[r2SCAN] V2W2Al (space group C2/m) (remark: metallic, and in good metals electrons carry most of the heat): Pugh ratio (K/G) = 1.97, longitudinal wave velocity = 5.48 km/s, shear wave velocity = 3.02 km/s, average elastic wave velocity vm = 3.36 km/s, Debye temperature = 408 K, amorphous limit of the lattice thermal conductivity = 1.1 W/m-K
[HSE06] C18H18N8NiO2 (space group P-1, triclinic): calculated Eg^dir = 4.50 eV
[r2SCAN] MoMg3N3 (space group Cmcm, orthorhombic): elastic constant C44 = 77.4 GPa, elastic constant C55 = 81.7 GPa, elastic constant C66 = 124 GPa
[r2SCAN] Pt2GdSi2 (space group P4/nmm, tetragonal): gadolinium 5d density of states at the Fermi energy per eV per gadolinium atom = 0.61, gadolinium 4f density of states at the Fermi energy per eV per gadolinium atom = 0.046, platinum 5d density of states at the Fermi energy per eV per platinum atom = 0.32, silicon 3p density of states at the Fermi energy per eV per silicon atom = 0.32
[r2SCAN] Al6Au2Pt (space group Immm, orthorhombic): bare conduction-electron plasma energy Ep = 7.61 eV, minimum unscreened plasma energy over polarizations = 7.40 eV, position of the lowest plasmon resonance = 2.58 eV, extent of the optically clear region above the plasmon energy = 0.00 eV, plasmonic quality factor −ε1/ε2 at 633 nm = 4.1, percentage of solar radiation absorbed by an opaque slab = 23 %
[r2SCAN+rVV10] GaY5S9 (space group P-1, triclinic): band gap pressure coefficient = -64.8 meV/GPa, calculated band gap volume deformation potential = 3.37 eV, calculated dE_g^dir/d ln V = 3.28 eV, K = 52.0 GPa
[r2SCAN] RuTeSe (space group P21/c), 99Ru Mössbauer spectrum: Ru isomer shift δ (vs. Ru metal) = -0.55 mm/s, quadrupolar coupling constant at the Ru nucleus = -0.32 mm/s, Vzz(Ru) = -4.09 ×10²¹ V/m², η of the EFG at Ru = 0.85
[r2SCAN] Cr2B (space group I4/mcm): reflectance at 450 nm = 57 %, reflectance at 550 nm = 57 %, reflectance at 633 nm = 63 %, reflectance at 650 nm = 64 %
[r2SCAN] ZnSr2S3 (space group Pnma, orthorhombic): electron effective mass along b = 0.28 m₀, effective mass of electrons along the crystallographic a axis = 0.59 m₀, electron effective mass along the c axis = 1.0 m₀
[r2SCAN] Sc8SbAs3Te4 (space group R-3m, rhombohedral): color coordinate L* = 64, redness (a*) = 0.00, CIELAB b* = 0.00, colour coordinate C* (CIELAB) = 0.00
[r2SCAN] Zn5Ir5Y2 (space group Pmmm, orthorhombic): yttrium 4d density of states at the Fermi energy per eV per yttrium atom = 0.60, iridium 5d density of states at the Fermi energy per eV per iridium atom = 0.69, zinc 3d density of states at the Fermi energy per eV per zinc atom = 0.024
[r2SCAN] Na2PdN4O12 (space group P2_1/c, monoclinic): elastic constant C46 = 1.5 GPa